First-principles data

Task: estimate the RPBE result for a single Co adatom on a single pseudomorphic layer of Ta on Mo(110) (remark: the same calculation in r2SCAN+rVV10 missed its lab check on metal adatoms; functionals disagree on its spin; the added element's arrangement is assumed).
Answer: Eb of the adatom relative to the free atom (negative = bound) -4.197 eV

Q: What does hybrid DFT (HSE06) give for monolayer 2H-WSe₂:V (free-standing), V on the W site with an adjacent vacancy of Se (remark: such values missed their lab check)?
A: The E(+/0) - E_VBM is -0.14 eV, the E_CBM - E(+/0) is 2.22 eV, the (+1/0) charge transition level relative to the vacuum level is -5.62 eV, the E(0/-) - E_VBM is 0.66 eV, the E_CBM - E(0/-) is 1.42 eV and the (0/-1) charge transition level relative to the vacuum level is -4.82 eV.

Q: What does rev-vdW-DF2//r2SCAN+rVV10 give for the reaction OH* + BuSH → SBu* + H2O (BuSH = butanethiol) on TiN(111) with θ(O) = 1 at the next N sites and θ(H) = 1/3 on top of the O (simulation cell cross-section 0.93 nm²) (remark: not checked against measurements)?
A: The reaction energy between isolated reactants and isolated products is 0.30 eV.

Task: estimate the DFT (r2SCAN) result for W substituting for Al at the Σ5 (310)[001] symmetric tilt grain boundary in RhAl with the CsCl structure (most stable site, solute coverage of 1 atom per 0.84 nm²).
Answer: smallest W-Rh spacing around the W solute 2.69 Å, smallest W-Al spacing around the W solute 2.82 Å, Hirshfeld magnetic moment on the W solute atom 0.00 μ_B and Voronoi cell volume of the W solute 15.7 Å³

Task: estimate the HSE06 on r2SCAN+rVV10 geometries result for an untwisted (0°) bilayer of ZrSe₂ atop GaSe with the bottom-to-top stacking sequence AbbA BcA (stacking sequence read from the bottom up, capital letters denote anions, lattice-matched by strain) (remark: not checked against measurements).
Answer: E_VBM(Γ) − E_vac (top side) -6.142 eV, VBM weight on layer 1 from the bottom 0.00 %, VBM weight on layer 2 from the bottom 100 %, EC(M) − E_vac,top -5.036 eV, proportion of the conduction-band-edge state localised in layer 1 from the bottom 1 % and proportion of the conduction-band-edge state localised in layer 2 from the bottom 99 %

Q: What does rev-vdW-DF2 give for an ordered monolayer of the amine C18H39N (R-NH2 → RNH2*, R = octadecyl) on clean (111) facet of Cu₂O (remark: not checked against measurements; a non-stoichiometric surface may be more stable; a small difference, which magnifies errors; at one density or more, not every molecule is bonded to the surface; at one density or more, includes a rearrangement of the surface)?
A: The differential reaction energy per molecule from 3.23 to 4.84 molecules/nm² (negative = favorable) is -2.1 eV.

Q: What does HSE06-D3(BJ)//r2SCAN+rVV10 give for the reaction NH3(g) → NH2* + H* (dissociative adsorption; NH2 goes to the Si atom and H to the Ge atom) at neighbouring atoms of two dimers in one row (bare Si and bare Ge) on adsorbate-free Si(001)-(2×1) (periodic surface cell, 2.36 nm²) (remark: r2SCAN+rVV10 missed its lab check on barriers; a state with two lone dangling bonds may have a lower, spin-polarized form)?
A: The TS energy vs. separated reactants is -0.40 eV and the ΔE‡_rev is 1.21 eV.

Q: What does LAK on r2SCAN geometries give for a Zn atom (bonded to 4 O; 3.69 Å from the defect) at an O vacancy (charge +2; the missing O was bonded to 1 In, 2 Ga and 1 Zn; nearest metals Ga at 1.9 Å, Ga at 2.0 Å, Zn at 2.1 Å, In at 2.5 Å and Zn at 3.7 Å) in low-density non-crystalline InGaZnO₄ (mass density 5.24 g/cm³) (remark: such values missed their lab check; a learned potential made the glass; includes a lasting rearrangement of the glass)?
A: The zinc-67 quadrupolar coupling C_Q is 28.2 MHz.

Q: What does r2SCAN + defect scattering theory give for off-center O_Si in LuSi in Cmcm (remark: not checked against measurements; another form has nearly the same energy)?
A: The isotropic average of the dilute-limit defect resistivity per at.% is 52.3 μΩ cm per at.%, the a-axis residual resistivity per atomic percent in the dilute limit is 91.5 μΩ cm per at.%, the dilute-limit defect resistivity per at.% for current along b is 51.9 μΩ cm per at.% and the residual resistivity increase per at.% of defects along [001], dilute limit is 13.6 μΩ cm per at.%.

Task: estimate the r2SCAN+rVV10 result for a vacuum-separated HfO₂ (111) slab containing 4 cation planes and constructed from the non-centrosymmetric orthorhombic structure (space group Pca2_1) (c-axis polarization, 1×2 surface periodicity, positive face gaining and negative face losing 1 O²⁻ per 90 Å²) (remark: not checked against measurements; the k-mesh can miss a band edge).
Answer: E_vac − E_CBM(bulk) at the positive polar face 2.66 eV and EA (bulk band edge, negative polar face) 2.30 eV

Q: What does RPBE on rescaled r2SCAN geometries give for a free-standing (110) nanofilm (thickness 0.99 nm) of CuAl₂ in I4/mcm (9-layer slab, Al-terminated on both sides, outermost Al–Al interlayer spacing 1.35 Å before relaxation, ordered H adlayer on the top surface at 4.9 atoms/nm², transport along [11̄1̄] at 300 K) (remark: not checked against measurements)?
A: The ballistic conductance divided by width (Gb/W) is 8.64 G₀/nm, the area-normalized ballistic conductance is 0.664 ×10¹⁵ S/m², the ballistic G/A as a fraction of the bulk value is 0.683, the σ/σ_bulk (same constant τ) is 0.433 and the ballistic conductance normalized to the clean-film value in the same crystallographic direction is 0.687.

Q: What does r2SCAN+rVV10//rev-vdW-DF2 give for *SiH₃N(CH₃)₂ → *N(CH₃)₂ + *SiH₃ on the Si-terminated (112) facet of tetragonal-phase WSi₂ (remark: not checked against measurements)?
A: The reaction energy for separately adsorbed reactants and products is -0.62 eV.